Calculated properties

Calculations on a film of Im-3m tungsten (110) on Pnma calcium stannate (010), fit 3 with r2SCAN+rVV10 yield a minimum atom–atom distance between film and substrate of 1.94 Å and an interface dipole (ID) of 0.663 eV.
Calculations on a film of Fm-3m lead (100) on Pm-3m potassium zinc fluoride (100), fit 2 with r2SCAN+rVV10 yield a minimum atom–atom distance between film and substrate of 3.01 Å and an interface dipole (ID) of -0.359 eV.
With r2SCAN+rVV10, we obtain for a film of Pnnm Zr₂Se (100) on P4/n strontium bromide (110) a minimum atom–atom distance between film and substrate of 2.83 Å and an interface dipole (ID) of 1.57 eV.
Calculations on P-6m2 MoC(10-10) on Fm-3m CrN(100) with r2SCAN+rVV10 yield a minimum atom–atom distance between film and substrate of 1.98 Å and an interface dipole (ID) of 1.13 eV.
With r2SCAN+rVV10, we obtain for a film of R-3m molybdenum diboride (01-12) on I4₁/a hafnium germanate (112) a minimum atom–atom distance between film and substrate of 1.45 Å and an interface dipole (ID) of -0.460 eV.
With r2SCAN+rVV10, we obtain for a film of I4/mmm tin(IV) fluoride (001) on F-43m indium phosphide (100) a minimum atom–atom distance between film and substrate of 2.10 Å.
Calculations on a film of Fm-3m scandium monosulfide (100) on C2/m Ni₃Sn₄ (100) with r2SCAN+rVV10 yield a minimum atom–atom distance between film and substrate of 2.08 Å.
With r2SCAN+rVV10, we obtain for a film of P6₃/mcm Sc₅Si₃ (0001) on P6₃mc zinc sulfide (0001)A [4H polytype] a minimum atom–atom distance between film and substrate of 2.49 Å and an interface dipole (ID) of -2.85 eV.
Calculations on Pnma Fe3C(010) on P63/mmc Na3As(10-10) with r2SCAN+rVV10 yield a minimum atom–atom distance between film and substrate of 2.55 Å and an interface dipole (ID) of 1.97 eV.
With r2SCAN+rVV10, we obtain for a film of Fm-3m zirconium nitride (100) on F-43m boron phosphide (100) a minimum atom–atom distance between film and substrate of 1.54 Å and an interface dipole (ID) of -2.57 eV.
With r2SCAN+rVV10, we obtain for a film of P-3m1 silver subfluoride (01-11) on F-43m cadmium selenide (110), fit 2 a minimum atom–atom distance between film and substrate of 2.25 Å and an interface dipole (ID) of -0.138 eV.
Calculations on a film of P6₃/mmc Ti₂AlC (0001) on Pm-3m strontium zirconate (110) with r2SCAN+rVV10 yield a minimum atom–atom distance between film and substrate of 2.02 Å and an interface dipole (ID) of 2.43 eV.
Calculations on Fm-3m Ca(110) on F-43m Li2AgSb(110) with r2SCAN+rVV10 yield a minimum atom–atom distance between film and substrate of 2.85 Å and an interface dipole (ID) of -0.963 eV.
Calculations on a film of P6₃/mmc beryllium (0001) on P-3m1 platinum disulfide (0001) with r2SCAN+rVV10 yield a minimum atom–atom distance between film and substrate of 2.09 Å and an interface dipole (ID) of -0.0455 eV.
Calculations on a film of P6₃/mmc magnesium (0001) on P6₃mc aluminum nitride (0001)A with r2SCAN+rVV10 yield a minimum atom–atom distance between film and substrate of 1.97 Å and an interface dipole (ID) of -1.02 eV.
Calculations on a film of P4/mmm CoPt (001) on F-43m SiGe (110) with r2SCAN+rVV10 yield a minimum atom–atom distance between film and substrate of 2.25 Å and an interface dipole (ID) of -0.524 eV.
Calculations on a film of Fddd SrN₆ (001) on F-43m indium phosphide (100), fit 2 with r2SCAN+rVV10 yield a minimum atom–atom distance between film and substrate of 1.77 Å.
Calculations on a film of I4/mmm Ca₄Sb₂O (001) on Fddd BaAu₂P₄ (001) with r2SCAN+rVV10 yield a minimum atom–atom distance between film and substrate of 2.53 Å.
With r2SCAN+rVV10, we obtain for a film of Fm-3m scandium antimonide (100) on Ia-3d YAG (100) a minimum atom–atom distance between film and substrate of 1.92 Å and an interface dipole (ID) of 0.931 eV.
Calculations on a film of I4/mmm K₂HgO₂ (001) on Fd-3m germanium (100) with r2SCAN+rVV10 yield a minimum atom–atom distance between film and substrate of 1.83 Å and an interface dipole (ID) of -2.48 eV.
With r2SCAN+rVV10, we obtain for a film of Pm-3m HfRu (110) on F-43m ScPtSb (110) a minimum atom–atom distance between film and substrate of 2.71 Å and an interface dipole (ID) of 0.571 eV.
With r2SCAN+rVV10, we obtain for Pa-3 ZnSe2(110) on Im-3 CoSb3(110) a minimum atom–atom distance between film and substrate of 2.28 Å.
With r2SCAN+rVV10, we obtain for P42/mnm TaO2(100) on Pnma GeSe(100) a minimum atom–atom distance between film and substrate of 2.69 Å and an interface dipole (ID) of 0.442 eV.
With r2SCAN+rVV10, we obtain for a film of R-3m diyttrium carbide (10-14) on Pm-3m cesium chloride (100) a minimum atom–atom distance between film and substrate of 2.76 Å.
With r2SCAN+rVV10, we obtain for a film of Fm-3m aluminum (110) on P2/c yttrium tantalate (010), fit 2 a minimum atom–atom distance between film and substrate of 1.85 Å and an interface dipole (ID) of 0.921 eV.
With r2SCAN+rVV10, we obtain for a film of F-43m VFeSb (110) on Fd-3m germanium (100), fit 3 a minimum atom–atom distance between film and substrate of 2.25 Å and an interface dipole (ID) of -0.571 eV.
Calculations on a film of Pm-3m YZn (111) on Pnma lead chloride (001) with r2SCAN+rVV10 yield a minimum atom–atom distance between film and substrate of 2.62 Å and an interface dipole (ID) of -1.23 eV.
With r2SCAN+rVV10, we obtain for a film of Cmcm BaPd (010) on P-4m2 Ga₂AsP (112) [zincblende (110)] a minimum atom–atom distance between film and substrate of 2.58 Å and an interface dipole (ID) of -2.16 eV.
Calculations on Cmcm NaAlF4(010) on P3221 SiO2(10-10) with r2SCAN+rVV10 yield a minimum atom–atom distance between film and substrate of 1.71 Å and an interface dipole (ID) of -3.44 eV.
Calculations on Fm-3m Au(111) on P63/mmc MnTe(10-10), fit 2 with r2SCAN+rVV10 yield a minimum atom–atom distance between film and substrate of 2.69 Å and an interface dipole (ID) of 0.177 eV.
With r2SCAN+rVV10, we obtain for a film of Fm-3m silver (111) on P4₂/nmc hafnium oxide (001) a minimum atom–atom distance between film and substrate of 2.36 Å and an interface dipole (ID) of -0.0140 eV.
With r2SCAN+rVV10, we obtain for Pm-3m SrZrO3(100) on Fd-3m Ge(100) a minimum atom–atom distance between film and substrate of 1.97 Å and an interface dipole (ID) of -3.42 eV.